Computed values

Calculations on P<sub>Al</sub> in CuAu-ordered Ga<sub>0.5</sub>Al<sub>0.5</sub>As (chemically ordered alloy) with DD-RSH-CAM yield a highest thermodynamically stable charge state of 2 e and a lowest stable charge state q of -1 e.
Calculations on F<sub>Ge</sub> in ordered Ge<sub>0.25</sub>Si<sub>0.75</sub> (P-4m2) (chemically ordered alloy) with DD-RSH-CAM (remark: this method missed its lab check) yield a highest thermodynamically stable charge state of 1 e and a lowest stable charge state q of -1 e.
With r2SCAN with HSE06 band edges, we obtain for Y on Mg's site in MgO (Fm-3m) (remark: a further charge may be stable; this method missed its lab check) a highest thermodynamically stable charge state of 1 e and a lowest stable charge state q of 0.00 e.
With DD-RSH-CAM, we obtain for F on S's site in 3R-MoS2 (R3m) (on the 3a site with 3 Mo neighbours at a mean 2.40 Å) (remark: this method missed its lab check) a highest thermodynamically stable charge state of 1 e and a lowest stable charge state q of -1 e.